Calculated properties

tetragonal MgRuNbO6 in P42nm by r2SCAN => Neel temperature 130 K, mean field temperature 175 K, Curie Weiss temperature -160 K, magnon bandwidth 34 meV, fastest magnon speed 14 km/s
tetragonal CoNiZn2 in I4/mmm by r2SCAN => Neel temperature 382 K, mean field temperature 434 K, magnon bandwidth 174 meV